Simulation summary

At the rev-vdW-DF2 level, the CdHgZn$_{3}$S$_{5}$ (11-20) surface [R3m] (5.9 Å film) (remark: doubtful: it includes the strain energy of another functional's geometry) shows a surface energy per unit area of 0.51 J m⁻².